Calculated properties

| compound | space group | system | method | remark | result |
|---|---|---|---|---|---|
| cubic HfCoNiIn | F-43m | (110) surface, 8.7 Å thick layer | AM05 | doubtful: it includes the strain energy of another functional's geometry | surface energy 1.9 J/m2 |
| rhombohedral Ba3MgY3Se8 | R-3m | neutral vacancy on the Ba sublattice, 30-atom cell, μi = μi(pure element) | DFT (PBEsol) | - | formation energy 2.6 eV |